Calculated properties

At the GLLB-SC level, orthorhombic BTe [No. 42] (+1.12% shear strain between [010] and [100]) (remark: doubtful) shows a hole conductivity effective mass (directional harmonic mean) of 0.291 mₑ.
At the OFR2 level, monoclinic SnMg2Ge2O8 [No. 12] shows a hole conductivity effective mass (directional harmonic mean) of 2.866 mₑ.
According to BLYP, trigonal TaSrSbO6 [No. 149] has a hole conductivity effective mass (directional harmonic mean) of 4.015 mₑ.
At the HLE17 level, C5H5NSe3 [P-1] shows a hole conductivity effective mass (directional harmonic mean) of 2.926 mₑ.
At the SCAN level, C5H9NSe3S [P1] (remark: doubtful) shows a hole conductivity effective mass (directional harmonic mean) of 6.835 mₑ.
According to PBEsol, ZrO2 [Pca21] (+4.5% shear strain between [010] and [100]) has a hole conductivity effective mass (directional harmonic mean) of 1.672 mₑ, an energy relative to the unstrained structure of 8.647 meV/atom and a shearing stress of 5.407 GPa.
At the MS0 level, tetragonal ordered Mg0.5Cd0.5Se [No. 115] shows a hole conductivity effective mass (directional harmonic mean) of 0.461 mₑ.
According to rSCAN, a sheet of PbI2 (+0.5% biaxial strain in its plane) has a hole conductivity effective mass (directional harmonic mean) of 1.299 mₑ, an energy relative to the unstrained structure of 0.188 meV/atom and a mean in-plane 2D stress (positive = tensile) of 0.099 N/m.